Calculated properties

Crystal & Case & Method & Remark & E(TS) − E(adsorbed products) [eV] \\
\hline
α-quartz SiO$_2$(10-10) at 7.6 vicinal silanol groups/nm² & etch step (*O)3Si(OH) + HF(g) + NH3(g) → (*O)3SiF + H2O(g) + NH3(g) (HF replacing OH, with NH3 as the proton's relay), 1.31 nm² supercell & HSE06-D3(BJ)//r2SCAN+rVV10 with a ωB97M-V cluster correction & r2SCAN+rVV10 missed its lab check on barriers; a higher saddle may lie on the way; the saddle covers only a later part of the step; the saddle covers only part of the step & 0.72 \\